First-principles data

r2SCAN shifted to the HSE06 gap predicts that CeV2O6(IO3) in Pbcm, #57 has a refractive index at 589 nm for light polarized along a of 1.65, a refractive index at 589 nm for light polarized along b of 1.80 and a refractive index at 589 nm for light polarized along c of 1.91.

r2SCAN+rVV10 shifted to the HSE06 gap predicts that DyPoBr in Pmmn has a refractive index at 589 nm for light polarized along a of 2.93, a refractive index at 589 nm for light polarized along b of 3.31 and a refractive index at 589 nm for light polarized along c of 2.53.

r2SCAN+rVV10 shifted to the HSE06 gap gives ordered Cs0.5Rb0.5YbBi in P4mm, #99 an ordinary index no at 589 nm (E ⊥ c) of 2.76 and a refractive index at 589 nm for light polarized along c of 2.70.

r2SCAN shifted to the HSE06 gap predicts that CaSe2O5 (calcium pyroselenite) in C2/c, #15 has an index of refraction at 589 nm almost perpendicular to the ab-plane of 1.69, a refractive index at 589 nm for light polarized along b of 1.90 and a real part of the refractive index at 589 nm with the electric field 3° off the a axis of 1.95.